Calculated properties

YbPd$_{2}$SiP [I4mm] by r²SCAN → L* value 73, color coordinate a* 2, CIELAB b* 8, chroma (C*$_{ab}$) 8
Ca$_{2}$CmNbO$_{6}$ [Pc] by r2SCAN shifted to the HSE06 gap → n(589 nm) at 15° from c 2.05, b-axis refractive index at 589 nm 2.08, refractive index at 589 nm in a direction 20° from the a axis 2.09
Co2FeGe [P4/mmm] by r²SCAN → reflectivity for light of wavelength 450 nm 55 %, reflectivity for light of wavelength 550 nm 61 %, reflectivity for light of wavelength 633 nm 56 %, reflectivity for light of wavelength 650 nm 55 %
Mo$_{12}$PtSi$_{3}$ [Pmmm] by r²SCAN → 4d-projected local density of states at the Fermi level per eV per molybdenum atom 0.49, 5d-projected local density of states at the Fermi level per eV per platinum atom 0.39, 3p-projected local density of states at the Fermi level per eV per silicon atom 0.11
Sr$_{2}$Cu$_{4}$AsP$_{3}$ [P$\bar{4}$m2] by r²SCAN → mean atoms-in-molecules (AIM) charge on Sr 1.41 e, mean atoms-in-molecules (AIM) charge on Cu 0.13 e, mean atoms-in-molecules (AIM) charge on As -0.48 e, mean atoms-in-molecules (AIM) charge on P -0.96 e
Br6Cs2KY [No. 14] by r2SCAN+rVV10 → EFG V$_{zz}$ (Cs) 2.52 ×10²¹ V/m², cesium electric field gradient (EFG) asymmetry parameter 0.89, Cs quadrupolar coupling magnitude 0.209 MHz, highest Cs NQR frequency 0.041 MHz, EFG V$_{zz}$ (K) -0.30 ×10²¹ V/m², potassium electric field gradient (EFG) asymmetry parameter 0.57
Cu$_{4}$Au$_{4}$Ga [I4/mmm] by r²SCAN → worst-axis ρ$_{0λ}$ 9.89 ×10⁻¹⁶ Ω m²
ScAgAu$_{2}$Al$_{2}$ [P$\bar{3}$m1] by r²SCAN → number of electrons in occupied 3p states per Al atom 2.5, normalized first moment of the occupied Al 3p projected density of states about E$_{F}$ -3.81 eV
Y$_{2}$MnGe$_{4}$O$_{12}$ [Cmme] by r2SCAN+U → electron density-of-states effective mass 0.42 m_0, effective conduction band density of states (300 K) 6.7e+18 cm⁻³, energy of the next same-spin conduction band above the lowest conduction band 1.40 eV, m$_{h}$* 26 m_0, m$_{h}$* (DOS) 11 m_0, valence band effective density of states N$_{v}$ at 300 K 9.2e+20 cm⁻³
Sc5NS4 [I4/mmm] by r²SCAN → number of electrons in occupied 3d states per Sc atom 1.8, normalized first moment of the occupied Sc 3d projected density of states about E$_{F}$ -3.33 eV, number of electrons in occupied 2p states per N atom 4.2, normalized first moment of the occupied N 2p projected density of states about E$_{F}$ -4.05 eV, number of electrons in occupied 3p states per S atom 4.8, normalized first moment of the occupied S 3p projected density of states about E$_{F}$ -5.53 eV
La$_{2}$Zn$_{4}$Ga$_{3}$Si [P$\bar{4}$m2] by r²SCAN → d$_{NN}$(Zn–Ga) 2.47 Å, d$_{NN}$(Zn–Si) 2.54 Å, d$_{NN}$(La–Zn) 3.29 Å
Li3Pr2(BO3)3 [P21/c] by r²SCAN → average volume of lithium atoms by Bader partitioning 3.1 Å^3, average volume of praseodymium atoms by Bader partitioning 16.4 Å^3, average volume of boron atoms by Bader partitioning 1.5 Å^3, average volume of oxygen atoms by Bader partitioning 14.6 Å^3
Cr2Fe [Fmmm] by r²SCAN → cell volume per atom 12.9 A^3/atom
Cu$_{3}$GeSeS$_{3}$ [Cm] by r²SCAN → EFG V$_{zz}$ (Ge) -0.28 ×10²¹ V/m², germanium electric field gradient (EFG) asymmetry parameter 0.10, Ge quadrupolar coupling magnitude 1.33 MHz, highest Ge NQR frequency 0.221 MHz, EFG V$_{zz}$ (Se) 28.5 ×10²¹ V/m², selenium electric field gradient (EFG) asymmetry parameter 0.10
AmSi$_{2}$O$_{2}$N$_{2}$ [P1] by r²SCAN → magnetic moment 1.00 μ_B/atom
Hf$_{5}$Ru$_{3}$ [P4/mmm] by r²SCAN (remark: metallic, and in good metals electrons carry most of the heat) → B/G ratio 1.94, longitudinal sound velocity 4.57 km/s, v$_{t}$ 2.53 km/s, mean acoustic wave velocity 2.82 km/s, Debye temperature θ$_{D}$ 320 K, lower limit of lattice thermal conductivity 0.78 W/(m·K)
Pd3Al2 [P63/mmc] by r²SCAN → d$_{NN}$(Pd–Al) 2.52 Å
Sc4MgCu3 [Pmmm] by r²SCAN → reflectivity for light of wavelength 450 nm 40 %, reflectivity for light of wavelength 550 nm 44 %, reflectivity for light of wavelength 633 nm 48 %, reflectivity for light of wavelength 650 nm 48 %
Ta$_{2}$Nb$_{3}$Fe [Cmmm] by r²SCAN → enthalpy of formation 0.04 eV per atom
CoMnCrO$_{4}$ [Imma] by HSE06 → calculated VBM–CBM gap 2.92 eV
La$_{3}$CuZn$_{3}$ [Imm2] by r²SCAN → d$_{NN}$(Cu–Zn) 2.55 Å, shortest Zn–Zn bond length 2.69 Å, d$_{NN}$(La–Cu) 3.05 Å, d$_{NN}$(La–Zn) 3.13 Å
LaScPd [P4/nmm] by r²SCAN → worst-axis ρ$_{0λ}$ 15.5 ×10⁻¹⁶ Ω m²
Y2AgGe3 [Fmmm] by r²SCAN → shortest Ge–Ge bond length 2.43 Å, d$_{NN}$(Ag–Ge) 2.45 Å, d$_{NN}$(Y–Ge) 3.12 Å
ScMnGe [Pnma] by r²SCAN → mean atoms-in-molecules (AIM) charge on Sc 1.52 e, mean atoms-in-molecules (AIM) charge on Mn 0.19 e, mean atoms-in-molecules (AIM) charge on Ge -1.70 e
C$_{4}$H$_{12}$N$_{14}$O$_{2}$ [P2$_{1}$/c] by r2SCAN+SOC → valence-band spin splitting 0.00 meV, linear spin-splitting coefficient for holes 0.00 eV Å, conduction-band spin splitting Δ$_{c}$ 0.00 meV, k-linear conduction-band spin-splitting coefficient 0.00 eV Å
Tl$_{2}$SeS$_{2}$ [Cmc2$_{1}$] by r2SCAN+rVV10 → electron density-of-states effective mass 0.62 m_0, effective conduction band density of states (300 K) 1.2e+19 cm⁻³, energy difference between the first and second conduction bands 0.40 eV, m$_{h}$* 1.0 m_0, m$_{h}$* (DOS) 1.9 m_0, valence band effective density of states N$_{v}$ at 300 K 6.5e+19 cm⁻³
YScTe$_{3}$ [P2$_{1}$/m] by r2SCAN+rVV10 → electron band mass 0.77 m_0
Ca$_{2}$Ni$_{3}$PtGe$_{4}$ [P$\bar{4}$m2] by r²SCAN → mean atoms-in-molecules (AIM) charge on Ca 1.40 e, mean atoms-in-molecules (AIM) charge on Ni -0.38 e, mean atoms-in-molecules (AIM) charge on Pt -1.06 e, mean atoms-in-molecules (AIM) charge on Ge -0.15 e
Y$_{3}$HfRu$_{4}$ [R$\bar{3}$m] by r²SCAN → optical dielectric constant (real part, 633 nm) 0.44, imaginary relative permittivity (2nk) at 633 nm 15
Ba2ZnBiSb [Cmc21] by r²SCAN → electronic band gap at the r2SCAN level without SOC 0.39 eV
Ru$_{2}$Ir$_{3}$Zn [P4/mmm] by r²SCAN → wavelength of the reflectance dip 570 nm, reflectance at the local minimum of the reflection spectrum 67 %
Ag$_{2}$PbBiF$_{8}$ [P$\bar{1}$] by r²SCAN → mean atoms-in-molecules (AIM) charge on Ag 1.06 e, mean atoms-in-molecules (AIM) charge on Pb 1.64 e, mean atoms-in-molecules (AIM) charge on Bi 2.27 e, mean atoms-in-molecules (AIM) charge on F -0.75 e